Calculated properties

Formula & Case & Functional & Result \\
\hline
[MoO2(H2PO4)2(H2O)2] dissolved in water & distorted octahedral, singlet, ligand bound by 2 phosphoryl O, protonated at phosphoryl O ×4; ligand, in any protonation state: phosphate & B3LYP-D4/C-PCM with no outer waters & shortest bond length from Mo to the ligand's phosphoryl O 1.963 Å; longest bond length from Mo to the ligand's phosphoryl O 1.974 Å; bond length from Mo to oxo 1.691 Å; shortest bond length from Mo to water 2.304 Å; longest bond length from Mo to water 2.433 Å \\
MoO2(H2PO4)2(OH)(H2O)⁻ (aq) & distorted octahedral, singlet, ligand bound by 2 phosphoryl O, protonated at phosphoryl O ×4; ligand, in any protonation state: phosphate & B3LYP-D4/C-PCM with no outer waters & shortest bond length from Mo to the ligand's phosphoryl O 2.010 Å; longest bond length from Mo to the ligand's phosphoryl O 2.215 Å; bond length from Mo to oxo 1.702 Å; bond length from Mo to hydroxide 1.921 Å; bond length from Mo to water 2.402 Å \\